DFT results

Ta (space group Pm-3n)
functional: DFT-PBEsol
calculated band gap: 0.00 eV
experiment: Ta (Im-3m): band gap = 0 eV (a metal, no gap)

Mn2Rh3Sb (space group P-3m1)
functional: DFT-r2SCAN
formation energy: -0.54 eV per atom

Ru6AgCu (space group C2/m)
functional: DFT-PBEsol
density of states within about 0.2 eV of the Fermi level: 1.308 states/eV per atom

Hf3ZrSe3Te5 (space group P3m1), at 4 GPa
functional: r2SCAN+rVV10
density of states within about 0.4 eV of the Fermi level: 0.221 states/eV per atom

Ga5AlP2As4 (space group Pmm2)
functional: DFT-PBEsol
remark: without LO-TO splitting
highest zone-center phonon frequency: 390 cm⁻¹

hafnium ditelluride (HfTe2) (space group P63/mmc)
functional: rVV10
density of states within about 0.2 eV of the Fermi level: 0.289 states/eV per atom

Mg6SnSiNF (space group F-43m)
functional: revTPSS
volume: 16.5 Å³ per atom

HgMnSeTe (space group P-4m2)
functional: PET-OMat-S (machine-learned potential)
remark: not the ground state; without LO-TO splitting
highest zone-center phonon frequency: 196 cm⁻¹